DFT results

Formula	Functional	log10 of the forward rate coefficient in s⁻¹ at 200 °C	log10 of the forward rate coefficient in s⁻¹ at 300 °C	log10 of the forward rate coefficient in s⁻¹ at 400 °C	log10 of the site-normalized backward rate constant in s⁻¹ at unit coverages, 300 °C	log10 of the reaction probability per gas-surface collision at 300 °C
H-transfer step from adsorbed CH2CCH2 to the Ru(10-11) surface, CH2CCH2* → CH2CCH* + H*	harmonic transition-state theory on RPBE//rev-vdW-DF2	11.9	12.2	12.3	7.2	0.0